Q: What does DFT (PBEsol) give for orthorhombic Cu3BiTe4 (Fmm2)?
A: The volume is 27.8 Å³/atom.

Task: estimate the r2SCAN meta-GGA result for orthorhombic Y4SeS3 (Cmmm).
Answer: volume 21.8 Å³/atom

Task: estimate the DFT (PBEsol) result for In2AlGa5P6Sb2 (Pm).
Answer: volume 23.5 Å³/atom

Task: estimate the r2SCAN meta-GGA result for LaAu2ZnGa2 (P-3m1).
Answer: volume 20.0 Å³/atom